First-principles data

Crystal & Space group & System & Method & Remark & Result \\
\hline
beta-Ga$_2$O$_3$ & C2/m, no. 12 & Si interstitial (Si$_\text{i}$), 1×10²⁰ cm⁻³ of defects in the +4 charge state, neglecting phonon-carrier scattering & PBEsol (partly with r²SCAN force constants) + T-matrix and Boltzmann transport & the same calculation in r2SCAN missed its lab check on dopants that give free carriers; the defect's scattering is probably a little low; rough, as a distortion around the defect is nearly unstable & avg. phonon-defect scattering rate (ΔIFC only, f = 1.5 THz) 170 ns⁻¹; avg. phonon-defect scattering rate (ΔIFC only, f = 2 THz) 200 ns⁻¹; avg. phonon-defect scattering rate (ΔIFC only, f = 3 THz) 290 ns⁻¹; avg. phonon-defect scattering rate (ΔIFC only, f = 4 THz) 220 ns⁻¹; avg. phonon-defect scattering rate (ΔIFC only, f = 6 THz) 240 ns⁻¹ \\
bixbyite In$_2$O$_3$ & Ia-3, no. 206 & Se-for-O substitution (Se$_\text{O}$), q = +4, Se relaxed off-site to a vacancy–interstitial-like geometry, no electron–phonon scattering, defect density 1e20 cm⁻³ & HSE06 (partly with r²SCAN force constants) + T-matrix and Boltzmann transport & the same calculation in r2SCAN missed its lab check on dopants that give free carriers; the defect's scattering is probably a little low & avg. phonon-defect scattering rate (ΔIFC only, f = 0.5 THz) 0.65 ns⁻¹; avg. phonon-defect scattering rate (ΔIFC only, f = 1 THz) 15 ns⁻¹; avg. phonon-defect scattering rate (ΔIFC only, f = 1.5 THz) 170 ns⁻¹; avg. phonon-defect scattering rate (ΔIFC only, f = 2 THz) 270 ns⁻¹; avg. phonon-defect scattering rate (ΔIFC only, f = 3 THz) 210 ns⁻¹; avg. phonon-defect scattering rate (ΔIFC only, f = 4 THz) 200 ns⁻¹ \\
ZnTe & F-43m & Si on Te's site, charge -2, no free-carrier scattering, 1e20 defects/cm³ & HSE06 (partly with r²SCAN force constants) + T-matrix and Boltzmann transport & the same calculation in r2SCAN missed its lab check on dopants that give free carriers; the defect's scattering is probably a little low; the change in the bonds probably reaches beyond the atoms calculated & avg. phonon-defect scattering rate (ΔIFC only, f = 0.5 THz) 0.027 ns⁻¹; avg. phonon-defect scattering rate (ΔIFC only, f = 1 THz) 1.5 ns⁻¹; avg. phonon-defect scattering rate (ΔIFC only, f = 1.5 THz) 46 ns⁻¹; avg. phonon-defect scattering rate (ΔIFC only, f = 2 THz) 30 ns⁻¹ \\
ZnInGaO$_4$ & R3m, no. 160 & Fe-for-Zn substitution (Fe$_\text{Zn}$), ordered structure, charge state +2, 4 unpaired electrons, free-carrier scattering neglected, defect concentration 1 × 10²⁰ cm⁻³ & PBEsol (partly with r²SCAN force constants) + T-matrix and Boltzmann transport & the same calculation in r2SCAN missed its lab check on dopants that give free carriers; the defect's scattering is probably a little low; leaves out scattering by the defect's spin or reorientation; the real, disordered material conducts heat much less well & avg. phonon-defect scattering rate (ΔIFC only, f = 0.5 THz) 0.027 ns⁻¹; avg. phonon-defect scattering rate (ΔIFC only, f = 1 THz) 0.49 ns⁻¹ \\
GaN & - & Li-for-Ga substitution (Li$_\text{Ga}$), neutral defect with 2 unpaired electrons, concentration 1 × 10²⁰ cm⁻³ & r²SCAN + T-matrix and Boltzmann transport & this method missed its lab check; leaves out scattering by the defect's spin or reorientation; the change in the bonds probably reaches beyond the atoms calculated; sensitive to a small gap between the defect's levels & avg. phonon-defect scattering rate (ΔIFC only, f = 1 THz) 0.35 ns⁻¹; avg. phonon-defect scattering rate (ΔIFC only, f = 1.5 THz) 1.9 ns⁻¹; avg. phonon-defect scattering rate (ΔIFC only, f = 2 THz) 8.3 ns⁻¹; avg. phonon-defect scattering rate (ΔIFC only, f = 3 THz) 98 ns⁻¹; avg. phonon-defect scattering rate (ΔIFC only, f = 4 THz) 98 ns⁻¹; avg. phonon-defect scattering rate (ΔIFC only, f = 6 THz) 73 ns⁻¹ \\
zinc-blende Ge$_{0.5}$Si$_{0.5}$ & - & W-for-Ge substitution (W$_\text{Ge}$), ordered model, q = -2, n$_{def}$ = 1×10²⁰ cm⁻³, without phonon-carrier scattering & HSE06 (partly with r²SCAN force constants) + T-matrix and Boltzmann transport & the same calculation in r2SCAN missed its lab check on dopants that give free carriers; from a small supercell, whose images affect the defect strongly; the real, disordered material conducts heat much less well & avg. phonon-defect scattering rate (ΔIFC only, f = 0.5 THz) 0.019 ns⁻¹; avg. phonon-defect scattering rate (ΔIFC only, f = 1 THz) 0.30 ns⁻¹; avg. phonon-defect scattering rate (ΔIFC only, f = 1.5 THz) 1.6 ns⁻¹; avg. phonon-defect scattering rate (ΔIFC only, f = 2 THz) 6.9 ns⁻¹; avg. phonon-defect scattering rate (ΔIFC only, f = 3 THz) 85 ns⁻¹; avg. phonon-defect scattering rate (ΔIFC only, f = 4 THz) 45 ns⁻¹ \\
zinc-blende BP & F-43m, no. 216 & Cl interstitial (Cl$_\text{i}$), 1×10²⁰ cm⁻³ of defects in the +1 charge state, neglecting phonon-carrier scattering & PBEsol (partly with r²SCAN force constants) + T-matrix and Boltzmann transport & the same calculation in r2SCAN missed its lab check on dopants that give free carriers; from a small supercell, whose images affect the defect strongly & avg. phonon-defect scattering rate (ΔIFC only, f = 1.5 THz) 0.032 ns⁻¹; avg. phonon-defect scattering rate (ΔIFC only, f = 2 THz) 0.11 ns⁻¹; avg. phonon-defect scattering rate (ΔIFC only, f = 3 THz) 0.65 ns⁻¹; avg. phonon-defect scattering rate (ΔIFC only, f = 4 THz) 3.2 ns⁻¹; avg. phonon-defect scattering rate (ΔIFC only, f = 6 THz) 85 ns⁻¹; avg. phonon-defect scattering rate (ΔIFC only, f = 8 THz) 89 ns⁻¹ \\
AlN & - & Co-for-Al substitution (Co$_\text{Al}$), 1×10²⁰ cm⁻³ of defects in the +2 charge state, neglecting phonon-carrier scattering & PBEsol (partly with r²SCAN force constants) + T-matrix and Boltzmann transport & the same calculation in r2SCAN missed its lab check on dopants that give free carriers; the defect's scattering is probably a little low; from a small supercell, whose images affect the defect strongly & avg. phonon-defect scattering rate (ΔIFC only, f = 2 THz) 0.18 ns⁻¹; avg. phonon-defect scattering rate (ΔIFC only, f = 3 THz) 0.94 ns⁻¹; avg. phonon-defect scattering rate (ΔIFC only, f = 4 THz) 3.1 ns⁻¹; avg. phonon-defect scattering rate (ΔIFC only, f = 6 THz) 22 ns⁻¹; avg. phonon-defect scattering rate (ΔIFC only, f = 8 THz) 69 ns⁻¹; avg. phonon-defect scattering rate (ΔIFC only, f = 12 THz) 120 ns⁻¹ \\
beta-SiC & - & In-for-C substitution (In$_\text{C}$), q = +1, S = 2/2, without phonon–carrier scattering, n$_{def}$ = 1×10²⁰ cm⁻³ & HSE06 (partly with r²SCAN force constants) + T-matrix and Boltzmann transport & the same calculation in r2SCAN missed its lab check on dopants that give free carriers; the defect's scattering is probably a little low; leaves out scattering by the defect's spin or reorientation; rough, as its electronic state depends on the k-points & avg. phonon-defect scattering rate (ΔIFC only, f = 2 THz) 1.1 ns⁻¹; avg. phonon-defect scattering rate (ΔIFC only, f = 3 THz) 8.2 ns⁻¹; avg. phonon-defect scattering rate (ΔIFC only, f = 4 THz) 54 ns⁻¹; avg. phonon-defect scattering rate (ΔIFC only, f = 6 THz) 350 ns⁻¹; avg. phonon-defect scattering rate (ΔIFC only, f = 8 THz) 230 ns⁻¹; avg. phonon-defect scattering rate (ΔIFC only, f = 12 THz) 150 ns⁻¹ \\
Ge & - & substitutional Ir impurity (Ir$_\text{Ge}$), 1×10²⁰ cm⁻³ of defects in the -1 charge state, neglecting phonon-carrier scattering & r²SCAN + T-matrix and Boltzmann transport & this method missed its lab check on dopants that give free carriers; rough, as its electronic state depends on the k-points & avg. phonon-defect scattering rate (ΔIFC only, f = 0.5 THz) 1.9 ns⁻¹; avg. phonon-defect scattering rate (ΔIFC only, f = 1 THz) 530 ns⁻¹; avg. phonon-defect scattering rate (ΔIFC only, f = 1.5 THz) 40 ns⁻¹; avg. phonon-defect scattering rate (ΔIFC only, f = 2 THz) 44 ns⁻¹; avg. phonon-defect scattering rate (ΔIFC only, f = 3 THz) 60 ns⁻¹; avg. phonon-defect scattering rate (ΔIFC only, f = 4 THz) 13 ns⁻¹ \\